First-principles data

When an O vacancy near the interface of monoclinic HfO2(001) on amorphous SiO2 (2.2 Å into the amorphous SiO2 from interface 1, total charge 0, reaction: Si-Si + H2 → Si-H + H-Si) is calculated with r2SCAN+rVV10 (remark: one path at one site in one model; an end point may not be fully relaxed; may include a change elsewhere in the stack; the path dips below its end; not checked against measurements), the ΔE = E<sub>final</sub> − E<sub>initial</sub> is -0.58 eV.

We ran HSE06 hybrid DFT on a regular Si-O bond near the interface of amorphous SiO2 on amorphous InGaZnO4 (model 2) (0.8 Å into the amorphous SiO2 from interface 2, total charge 0, reaction: Si-O + H2O → Si-OH + H-O) (remark: one path at one site in one model; an end point may not be fully relaxed; the path dips below its end; not checked against measurements) and found that its ΔE = E<sub>final</sub> − E<sub>initial</sub> is 0.87 eV.

We ran r2SCAN meta-GGA on a regular Si-O bond near the interface of SiO2 on the polar faces of 4H-SiC (0.1 Å into the amorphous SiO2 from interface 1, the Si face, (0001), of 4H-SiC against SiO2, total charge 0, reaction: Si-O + H2O → Si-OH + H-O) (remark: one path at one site in one model; the bonds that change differ from those named; not checked against measurements) and found that its ΔE = E<sub>final</sub> − E<sub>initial</sub> is 5.04 eV.

When a silicon dangling bond with two O back-bonds and one Si back-bond near the SiO<sub>2</sub>/Si(110) interface (1.4 Å into the amorphous SiO2 from interface 1, total charge 0, reaction: Si• + HF → Si-F + H) is calculated with r2SCAN meta-GGA (remark: one path at one site in one model; the released atom ends up bonded, not free; not checked against measurements), the ΔE = E<sub>final</sub> − E<sub>initial</sub> is -1.21 eV.

When an O vacancy near the interface of Si4O5N2 on Si(001) (0.3 Å into the amorphous Si4O5N2 from interface 1, total charge 0, reaction: Si-Si + NH3 → Si-NH2 + H-Si) is calculated with RPBE (remark: one path at one site in one model; an end point may not be fully relaxed; not checked against measurements), the ΔE = E<sub>final</sub> − E<sub>initial</sub> is -0.34 eV.

We ran HISS on an As DB (AsGaIn back-bonded) near Al<sub>2</sub>O<sub>3</sub>/In<sub>0.5</sub>Ga<sub>0.5</sub>As(001) with As termination (1.4 Å into the In0.5Ga0.5As from interface 2, the lower As-terminated (001) face of In0.5Ga0.5As against Al2O3, total charge 0, reaction: among the atoms of As• + HF, a step that breaks As-H and forms As-H) (remark: one path at one site in one model; the dangling bond's spin starts on another atom; the products have a lower arrangement; not checked against measurements) and found that its ΔE = E<sub>final</sub> − E<sub>initial</sub> is 0.02 eV.

We ran HSE06 hybrid DFT on a near-interface N dangling bond with mixed back bonds (two Ga, one Al) for Si<sub>3</sub>N<sub>4</sub> on polar-oriented Al<sub>0.25</sub>Ga<sub>0.75</sub>N (1.0 Å into the Al0.25Ga0.75N from interface 2, the N face, (000-1), of Al0.25Ga0.75N against Si3N4, total charge 0, reaction: N• + H2 → N-H + H) (remark: one path at one site in one model; the dangling bond's spin starts on another atom; the bonds that change differ from those named; the released atom ends up bonded, not free; an end point may not be fully relaxed; the path dips below its start; the path dips below its end; not checked against measurements) and found that its ΔE = E<sub>final</sub> − E<sub>initial</sub> is -0.38 eV.

When Al<sub>2</sub>O<sub>3</sub>/GaN(0001) interface with a nearby oxygen vacancy (1.1 Å into the amorphous Al2O3 from interface 2, the N face, (000-1), of GaN against Al2O3, total charge 0, reaction: among the atoms of the O vacancy + H2, a step that breaks O-Al, Al-O, Al-Al, Al-H and O-H and forms Al-O, Al-H, Al-H, Al-O, Al-H, Al-O and Al-H) is calculated with r2SCAN meta-GGA (remark: one path at one site in one model; the start differs between HSE06 and r2SCAN; not checked against measurements), the ΔE = E<sub>final</sub> − E<sub>initial</sub> is -2.05 eV.